Computed values

- non-crystalline InGaZnO4, Zn atom (bonded to 4 O; 3.18 Å from the defect) at an O vacancy (charge 0; the missing O was bonded to 1 In, 1 Ga and 2 Zn; nearest metals Ga at 1.8 Å, In at 2.3 Å, Zn at 2.5 Å, Zn at 2.5 Å and Zn at 3.2 Å): r2SCAN (remark: not checked against measurements; a learned potential made the glass; with the core hole its sign may differ) Zn 1s BE shift (initial state only) vs. mean Zn BE of the defect-free film -0.57 eV, defect-induced initial-state shift in the Zn 1s binding energy of the same atom -0.25 eV